Computed values

Compound	Symmetry	Case	Method	Remark	Result
pristine (0001) facet of β-phase Si3N4	-	C atom (bonded to H, 2 C and Ru; one of 8 alike) of intact adsorbed RuCp2, coverage 0.67 per nm²	r2SCAN on r2SCAN+rVV10 geometries	the surface is metastable, as it has a lower form; partly dissociated, with a bond stretched by over 18%	Q_Bader of C (ground state) -0.07 e; Q_Bader of C (final state, incl. core-hole charge) -1.22 e; adsorbate's uptake of Bader electrons in response to core ionisation (overstates the charge transfer) 0.29; initial-state ΔBE(C 1s) range across like atoms (max − min) 0.74 eV
Cu(111) (clean surface)	-	ordered monolayer of the phosphonic acid C10H6F17O3P (R-PO(OH)2 → RPO3H* + ½ H2, R = 1H,1H,2H,2H-perfluorodecyl), 3.64 molecules per nm², 2 per cell	optB88-vdW on rev-vdW-DF2 geometries	this kind of calculation missed its lab check; such changes were mostly too negative; noisy by about 0.05 eV	work function shift ΔΦ on coating 0.55 eV
polar orthorhombic (Pca21) HfO2 with Ca on 3.12% of the cation sites and compensating vacancies on 1.56% of the O sites	-	stress-free, one quasi-random Hf31CaO63 cell, uniform polarization reversal through the tetragonal structure	GGA-PBEsol	the same calculation in r2SCAN+rVV10 missed its lab check; real films switch at far lower fields	intrinsic coercive field from max. dE/dP along the path, forward switching 14.5 MV/cm; intrinsic coercive field from max. dE/dP along the path, backward switching 11.8 MV/cm
amorphous SiO2 with 4.1 OH per nm²	-	band of the antisymmetric Si-O stretch of O bonded to two Si (one mode per cell) at the reacting site after the step O-H* + SiMe3Cl → O-SiMe3* + HCl, 1.5 nm² cell	GGA-PBEsol	such values missed their lab check in r2SCAN+rVV10; one small patch, and a learned potential made the glass; the product may have lower forms	harm. freq. 1111 cm-1
C36 NbZn2	P63/mmc	-	RPBE//rev-vdW-DF2	not checked against measurements	enthalpy of formation -0.14 eV/atom
Nb	Im-3m	jump of one host Nb atom into a neighboring Nb vacancy, 2.86 Å jump with fractional vector 0.5, 0.5, 0.5	RPBE + a wind-force scattering model	the same calculation in r2SCAN missed its lab check; its sign is often wrong in transition metals	electromigration wind-force coefficient K, Z*_wind × ρ, with j parallel to the jump vector (negative = force in the direction of electron flow) 122 μΩ·cm
gas-phase dissociative electron attachment e⁻ + MeCpH → C6H7 (SMILES [CH2]C1=CC=CC1) + H⁻	-	parent molecule: 1-methylcyclopentadiene	ωB97M-V//ωB97X-D3(BJ)	not checked against measurements	thermochemical reaction threshold ΔE(0 K) 2.71 eV
amorphous In-Ga-Zn oxide (In:Ga:Zn = 10:1:1)	-	O atom (bonded to 2 In, 1 Ga and 1 Zn; 3.52 Å from the defect) at an O vacancy (charge +2; the missing O was bonded to 2 In, 1 Ga and 1 Zn; nearest metals Zn at 1.9 Å, In at 2.3 Å, In at 2.5 Å, Ga at 2.5 Å and Ga at 3.6 Å)	r²SCAN	not checked against measurements; a learned potential made the glass; without the cell's charged background, about 0.2 eV higher per unit of positive charge; with the core hole its sign may differ	initial-state O 1s core-level binding energy shift relative to the O average in the defect-free film 0.12 eV; initial-state ΔBE(O 1s) vs. the same atom without the defect 0.01 eV
HF2⁻-induced splitting of Ge(OH)F2-OGe(OH)3 (GeO2 model cluster) at its Ge–O bond under aqueous conditions	-	3 further explicit waters, etchant at 1 mol/L, associative path	r2SCAN-D4/SMD//B3LYP-D4	this method missed its lab check	ΔG(INT3, adduct) vs. separated reactants at 25 °C -63.2 kJ/mol; ΔG(isolated reactants → Ge–O cleavage TS4) at 25 °C -39.5 kJ/mol; Gibbs energy ΔG of the post-reactive complex relative to the reactants at infinite separation (25 °C) -70.2 kJ/mol
clean germanium (001) 2×1 surface under an equibiaxial in-plane strain of +1.5%	-	reaction SiH2Cl2(g) → SiH2Cl* + Cl* (dissociative adsorption; the two halves go to facing atoms of two dimer rows) at whichever two nearby dimer atoms give the lowest path (bare Ge and bare Ge), 2.64 nm² cell	HSE06-D3(BJ)//r2SCAN+rVV10	r2SCAN+rVV10 missed its lab check on barriers	E_a from the adsorbed state 0.02 eV; E_TS relative to separated reactants -0.70 eV; ΔE‡_rev 0.61 eV; effective energy barrier (largest climb from any state to any later state on the path) 0.02 eV
one Ca atom on free-standing monolayer h-BN with a six-atom hole (one ring) whose 6 rim atoms each carry one H	-	at the transition state for passing through	r2SCAN+rVV10	-	r_min(Ca–N) 2.67 Å; sheet deformation energy 2.47 eV
gas-phase reaction Si(OCH3)3(CH2CH2CH3) + cyclo[OSiH2OSiH2OSiH2OSiH2] → Si(OCH3)2(CH2CH2CH3)(OSiH2OSiH2OSiH2OSiH2OCH3)	-	second reactant: a molecular model of a siloxane ring of four Si; surface modeled: silica	r2SCAN-D4//ωB97X-D3(BJ)	not checked against measurements	enthalpy of activation at 298 K (singlet pathway, from separated reactants) 77.1 kJ/mol
gas-phase reaction HfCl4(OH2) → HfCl4 + H2O	-	-	ωB97M-V//PBE0-D3(BJ)	not checked against measurements	BDE_298 64.0 kJ/mol; Gibbs free energy change of the reaction at 298 K and 1 bar 28 kJ/mol; Gibbs free energy change of the reaction at 500 K and 1 bar 3 kJ/mol; Gibbs free energy change of the reaction at 700 K and 1 bar -20 kJ/mol
the reaction Mo((CH3)3CN)2(N(CH3)2)2* → Mo((CH3)3CN)2(N(CH3)2)* + N(CH3)2* on Mo(110)	-	-	optB88-vdW//rev-vdW-DF2	the same calculation in rev-vdW-DF2 missed its lab check	activation energy from the adsorbed reactant 0.68 eV; transition-state energy relative to the gas-phase reactant -4.01 eV
the reaction cyclo[CH2CH2CH2CH2CH2CH2CHCH]* → cyclo[CH2CH2CH2CHCH2CH2CHCH]* + H* on Ir(111)	-	-	harmonic transition-state theory on r2SCAN+rVV10//rev-vdW-DF2	the same calculation in rev-vdW-DF2 missed its lab check on barriers	log10 k_fwd (s⁻¹) at 200 °C 5.3; log10 k_fwd (s⁻¹) at 300 °C 6.5; log10 k_fwd (s⁻¹) at 400 °C 7.3; lg(k_rev/s⁻¹) at 300 °C, site-normalised, unit coverages 4.3; log10 of the probability of reaction per surface impingement from the gas at 300 °C 0.0
TaPt2	Cmcm	r2SCAN structure, axes c < b < a	r2SCAN with spin–orbit coupling	-	average carrier speed at the Fermi level 5.73 ×10⁵ m/s
Si(111) surface with each topmost Si atom bonded to one H atom	-	etch step (*Si)Si(OH)3 + H2O(g) → *SiH + Si(OH)4(g) (H2O breaking the last Si-Si back bond; once the site has reacted with 2 H2O), 1.15 nm² cell	RPBE//r2SCAN+rVV10	r2SCAN+rVV10 missed its lab check on barriers; may include the relief of strain in an etched pit	energy barrier for the back reaction from the adsorbed product complex 2.81 eV
OSG (SiCOH) with two methyl groups per three Si atoms (modeled as Si27C18O45H54)	-	one NH3 molecule, at one cell's bottleneck, centred 1.82 Å from the nearest atom of the undisturbed glass, closest contact H to H 2.22 Å	PBE0-D3(BJ) on r2SCAN+rVV10 geometries	not checked against measurements; the glass is a bond-switching model	energy barrier for permeation from the gas phase to the highest saddle point on the most favourable path through the glass -0.07 eV; diffusion activation energy E_D (maximum along the most favourable pathway through the glass, measured from the most stable site) 0.34 eV
amorphous multicomponent oxide with In, Ga and Zn cations in a mole ratio of 4:2:3	-	O atom (bonded to 1 In, 1 Ga and 1 Zn; 3.34 Å from the defect) at an O vacancy (charge 0; the missing O was bonded to 1 In, 1 Ga and 2 Zn; nearest metals Ga at 1.7 Å, Zn at 1.9 Å, Zn at 2.0 Å, In at 2.9 Å and Ga at 3.2 Å)	r²SCAN	such values missed their lab check; a learned potential made the glass	¹⁷O quadrupole coupling constant (C_Q) 5.53 MHz; EFG asymmetry parameter η 0.26
α-Al2O3	-	Os(Al), net spin 1 μB at charge 0 and 0 μB at charge -1	r²SCAN	such energies were too low in their lab check	vertical optical emission energy, conduction band to defect, charge 0 before capture 1.86 eV; Franck-Condon photoionization energy for electron release from charge -1 4.07 eV; vertical emission energy for radiative capture of a hole by the defect in charge state -1 3.09 eV; vertical hole photoionization energy of the defect in charge state 0 5.29 eV
amorphous multicomponent oxide with In, Ga and Zn cations in a mole ratio of 1:2:1	-	H atom (neighbours In at 1.86 Å (which has 4 O), Zn at 1.87 Å (3 O), Ga at 2.19 Å (3 O); nearest O at 2.68 and 2.73 Å) at an O vacancy holding one H (charge 0; as H on metal; the missing O was bonded to 2 In and 1 Ga; nearest metals Zn at 1.7 Å, Ga at 1.9 Å, In at 2.4 Å, In at 2.5 Å and In at 3.8 Å)	HSE06 on r2SCAN geometries	a learned potential made the glass; it may ionize in a larger cell; this form is never the stable one in HSE06	local s spin magnetization inside the PAW sphere 0.009 electrons
single gas-phase pair of neutral B and Bi atoms	-	lowest electronic state found, head-on collision, by centre-of-mass energy	scalar-relativistic MP2	not checked against measurements	minimum interatomic separation R_min in a collision at 300 eV 0.657 Å; minimum interatomic separation R_min in a collision at 1000 eV 0.4425 Å
CH2(ads) → CH(ads) + H(ads) on Si-terminated CoSi2(111)	-	-	r2SCAN+rVV10//rev-vdW-DF2	not checked against measurements	reaction energy for separately adsorbed reactants and products 0.64 eV
(110) surface of CuCl	-	reaction Cu(CNCH3)* + Cl* → Cu vacancy + CuCl(CNCH3)(g) at a top Cu atom (originally bonded to 3 Cl), 1.60 nm² cell	rev-vdW-DF2//r2SCAN+rVV10	not checked against measurements; the whole slab distorted, so it may not be the real surface	energy required for desorption of the etch product 1.51 eV